Simulation summary

Formula & Space group & Case & Functional & Volume [Å³/atom] \\
\hline
orthorhombic CaCo$_2$O$_4$ & Pnma, No. 62 & under uniaxial strain of -1% in the [100] direction & r²SCAN & 9.3 \\
tetragonal ordered LiTa$_{0.5}$Nb$_{0.5}$O$_3$ & P4/m, No. 83 & P = 3 GPa & GGA-PBE & 11.3 \\
trigonal Ga$_2$NP & P3m1, No. 156 & -1% biaxial strain parallel to (0001) & PET-OMAD-S (machine-learned potential) & 15.3 \\
orthorhombic KBiZr$_2$O$_6$ & Amm2, No. 38 & - & GGA-PBEsol & 14.3 \\
hexagonal ZrSe & P6$_3$/mmc, No. 194 & - & LAK & 20.7 \\
Cd2HgSeTe2 & P3m1 & -0.75% biaxial strain in the (0001) plane & GGA-PBEsol & 32.1 \\
monoclinic AsSb$_3$SeTe$_5$ & Cm, No. 8 & - & DFT-LDA & 29.0 \\
trigonal ordered Ta$_{1.5}$Nb$_{1.5}$VN$_4$ & P3m1, No. 156 & under uniaxial strain of -2% in the [11$\bar{2}$0] direction & GGA-PBEsol & 10.0 \\
orthorhombic Si$_2$As$_2$O & Cmc2$_1$, No. 36 & -2.25% biaxial strain parallel to (100) & PET-OMat-S (machine-learned potential) & 20.1 \\
monoclinic WMoN$_3$F$_3$ & Cm, No. 8 & - & PET-OMat-S (machine-learned potential) & 16.1 \\
PtCo2NiSi4 & Pm & - & GGA-PBE & 12.8 \\
trigonal ordered Sn$_{0.5}$Si$_{4.5}$C & P3, No. 143 & +2% biaxial strain parallel to (0001) & PET-OMAD-S (machine-learned potential) & 17.5 \\